{"formula": "monoclinic hafnium dioxide", "case": "Tc substituting for Hf, net magnetization 0 μB (q = -3), 1 μB (q = -4), metastable geometry for q = -3", "xc": "DFT (r2SCAN)", "remark": "one charge is never the lowest (negative U); a lower electronic state was found; the host also self-traps holes; such energies were too low in their lab check", "vertical luminescence energy for valence-band hole capture, initial defect charge -4 [eV]": 2.16, "vertical hole photoionization energy of the defect in charge state -3 [eV]": 4.10}